Computed values

AlInAs2 (space group #38) | DFT-PBE | electronic density of states near the Fermi level (within about 0.2 eV): 0.515 states/eV per atom | average Fermi velocity: 6.385 10⁵ m/s
Nb2Ta2HfC5 (space group #44) | DFT (r2SCAN) | electronic density of states near the Fermi level (within about 0.2 eV): 0.279 states/eV per atom
TiHfSe3Te, two-dimensional (2D) nanosheet | WC (remark: doubtful) | electronic density of states near the Fermi level (within about 0.2 eV): 0.271 states/eV per atom
TaMoS4 (space group #187), on the lattice of MoReS4 | rev-vdW-DF2 | electronic density of states near the Fermi level (within about 0.2 eV): 0.392 states/eV per atom